{"compound": "substitutional C on the Si site near the interface of SiO₂ on the polar faces of 4H-SiC, model 3", "system": "in 4H-SiC, 3.8 Å from C-face SiO₂/4H-SiC(0001̄) interface 2, site coordinated by 4 C", "method": "r2SCAN", "remark": "one site in one model; the same calculation in HSE06 missed its lab check", "disproportionation energy U_eff for 2 D^q → D^(q+1) + D^(q−1), q = 0 [eV]": 3.84}